Simulation summary

Compound, Space group, System, Theory, Remark, Result
(101)-oriented alpha-cristobalite SiO2 with a silanol number of 4.9 OH/nm2 (all single silanols), -, "reaction O-SiH2(NEt2)* + NH2 → O-SiH(NEt2)* + NH3 (hydrogen abstraction by a radical; following O-H* + SiH2(NEt2)2 → O-SiH2(NEt2)* + HNEt2; the grafted Si is bonded to one O of the surface), cell area 1.63 nm²", transition-state theory on HSE06-D3(BJ)//r2SCAN+rVV10 with a CCSD(T) cluster correction, not checked against measurements; depends by tenths of an eV on whether the radical is hydrogen-bonded; depends on whether the radical takes a hydrogen bond, "base-10 log of the elementary-step rate constant, in s⁻¹, from the adsorbed initial state at 300 °C 9.6; base-10 log of the elementary-step rate constant, in s⁻¹, from the adsorbed initial state at 400 °C 10.0"
gas-phase reaction cyclo[C(C(CH2)(CH3))CHCHC(CH3)CHCH] → cyclo[C(C(CH2)2)CHCHC(CH3)CHCH] + H, -, -, rev-vdW-DF2//PBE0-D3(BJ), -, molar enthalpy of reaction at 298 K 362.1 kJ/mol
an isolated pair of neutral Mg and Ru atoms, -, "lowest electronic state found, relative to the separate atoms", scalar-relativistic r2SCAN, not checked against measurements, pair potential V(r) at r = 1.1 Å 57.98 eV; pair potential V(r) at r = 1.2 Å 37.12 eV; pair potential V(r) at r = 1.3 Å 24.20 eV; pair potential V(r) at r = 1.4 Å 15.59 eV; pair potential V(r) at r = 1.5 Å 9.923 eV; pair potential V(r) at r = 1.6 Å 6.219 eV
clean tungsten (110) surface, -, "Mo(C6H6)2 adsorbed, 1.13 nm² periodic slab, gas held at 10 Pa", transition-state theory on r2SCAN+rVV10, a structure isn't fully relaxed; crowded by its periodic images; the adsorbed molecule has a nearly broken bond, "log10 of the fractional coverage of physisorbed or chemisorbed intact molecules in equilibrium with the gas at 250 °C, not counting reactions 0.0"
"Rh_Si in MoSi2(112) (tetragonal phase, Si termination, depth 2.5 Å)", -, -, RPBE on rescaled rev-vdW-DF2 geometries, the same calculation in rev-vdW-DF2 missed its lab check on pure metals, "substitution energy E_sub (Rh on the Si site, elemental solid reference states) 1.51 eV; ΔE_seg (this site minus the equivalent site at 4.4 Å depth) -0.78 eV"
bare RuAl(110), -, "W atom (bonded to 6 Cl) of intact adsorbed WCl6, coverage 1.00 per nm²", RPBE ΔSCF on r2SCAN+rVV10 geometries, "not checked against measurements; at best metastable, as a reacted form is lower; less sure for a transition metal in a compound", "W 4f7/2 binding energy shift relative to W bonded to 6 Cl in gas-phase WCl6, with the work function of the adsorbate-free surface added -5.44 eV"
"biaxially strained H-covered Si(001)-(2×1), ε = +1.5%", -, "reaction GeH4(g) + H* → GeH3* + H2(g) (exchange with a surface group; the molecule's Ge atom gives one of its own H atoms to the leaving group, and takes the surface's) at a surface Si atom, 2.44 nm² supercell", transition-state theory on ωB97M-V//r2SCAN+rVV10, not checked against measurements; a lower path may exist, "log10 of the number of barrier crossings per second per free site from the gas at 1 Torr, 400 °C -10.4; log10 of the number of barrier crossings per second per free site from the gas at 1 Torr, 600 °C -6.8; log10 of the number of barrier crossings per second per free site from the gas at 1 Torr, 800 °C -4.4; log10 of the number of barrier crossings per second per free site from the gas at 1 Torr, 1000 °C -2.8; log10[k(400 °C)/s⁻¹], starting from the adsorbed state -3.1; log10[k(600 °C)/s⁻¹], starting from the adsorbed state 0.8"
SrTiO3 in its perovskite form, -, "(110) film clamped to the lattice of BaSnO3, space group Cc, pseudocubic axes a ≤ b", DFT-PBEsol, not checked against measurements, unit-cell dimension a 3.957 Å; lattice parameter b 3.957 Å; c lattice parameter 4.122 Å; formula-unit volume 64.32 Å³; avg. ∠M–X–M (X = anion linking MX₆ octahedra) 164.6 degrees; maximum deviation of the cell angles from 90° 4.9 degrees
"solution-phase oxidation by HO2⁻ of the Si–Si linkage in Si(OH)3–SiH3 (a cluster mimicking silicon, with water as solvent)", -, "1 M etchant, +3 explicit H2O, multi-step oxidation", r2SCAN-D4/SMD//B3LYP-D4, this method missed its lab check; the change with temperature is unreliable, "log₁₀(k_TST/s⁻¹) per bond (80 °C, [etchant] = 1 M) 8.7"
CoO, "R3m, #160", -, optB88-vdW//rev-vdW-DF2, not checked against measurements; has imaginary modes; open d shells are described poorly without a U, "harmonic-phonon reaction free energy for formation from solid Co and O2 gas (200 °C, 1 bar) -0.721 eV atom⁻¹; harmonic-phonon reaction free energy for formation from solid Co and O2 gas (300 °C, 1 bar) -0.684 eV atom⁻¹; harmonic-phonon reaction free energy for formation from solid Co and O2 gas (400 °C, 1 bar) -0.648 eV atom⁻¹"
gas-phase reaction SiBr4 + H2O → SiBr3(OH) + HBr, -, -, r2SCAN-D4//PBE0-D3(BJ), -, "reaction enthalpy change, ΔH_rxn (298 K) -24.2 kJ/mol"
Hf0.5Zr0.5O2 in the centrosymmetric orthorhombic Pbcn structure with niobium substituting for 12.5% of the cations and nitrogen for 6.25% of the anions, -, "0 GPa, Hf14Zr14Nb4O60N4 quasirandom supercell, single configuration", r2SCAN+rVV10, -, effective coordination number (ECN) of O 2.9; mean bond length of oxygen atoms 2.082 Å; effective coordination number (ECN) of N 2.3; mean bond length of nitrogen atoms 1.976 Å
GaAs, -, "interstitial Ru atom, ground-state structure at each charge state q", DD-r2SCAN, -, "lowest principal value of the defect elastic dipole, q = +1, Fermi energy at the valence-band maximum (expansion positive) 1.6 eV; elastic dipole P_mid (intermediate eigenvalue, positive for outward expansion of the crystal), charge +1, E_F = VBM 1.6 eV; highest elastic dipole principal value for the defect with charge +1, Fermi level at the top of the valence band (expansion positive) 7.4 eV"
HCl attack on a TaO(OH)2-OTaO(OH)2 cluster representing Ta2O5 with Ta–O bond rupture in aqueous medium, -, "route starting with metal binding of the new group, in 1 M pre-associated etchant with 3 extra explicit solvent waters", r2SCAN-D4/SMD//B3LYP-D4, "this method missed its lab check; no saddle was found, so a constrained structure stands in for it; includes the metal's uptake of water; the metal may hold too few waters; forms with a further bridge, which can be much lower, were left out", Gibbs energy of the Ta–O cleavage transition state (TS2) at 25 °C measured from the reactants at infinite separation -47.3 kJ/mol
am-InGaZnO4, -, "In atom (neighbours O at 2.02, 2.05, 2.12 and 2.22 Å; nearest metal Zn at 3.28 Å; 3.05 Å from the defect) at an O vacancy (charge +2; the missing O was bonded to 3 In and 1 Ga; nearest metals In at 2.1 Å, Ga at 2.3 Å, In at 2.5 Å, In at 3.0 Å and Ga at 3.3 Å)", HSE06 ΔSCF on r2SCAN geometries, "not checked against measurements; a learned potential made the glass; includes a lasting rearrangement of the glass; without the cell's charged background, about 0.2 eV higher per unit of positive charge", "E_B(In 3d) − ⟨E_B(In 3d, defect-free film)⟩ 0.47 eV"
isolated Co adatom at the B-type step (triangular microfacet) on Cu(111), -, -, transition-state theory on RPBE with r2SCAN+rVV10's prefactor, "the same calculation in r2SCAN+rVV10 missed its lab check on barriers; only a scale, as the barrier is under 3 kT", terrace hopping rate per path at 25 °C 3.8e+11 s⁻¹; terrace hopping rate per path at 100 °C 5.3e+11 s⁻¹; terrace hopping rate per path at 250 °C 7.9e+11 s⁻¹; terrace hopping rate per path at 400 °C 9.8e+11 s⁻¹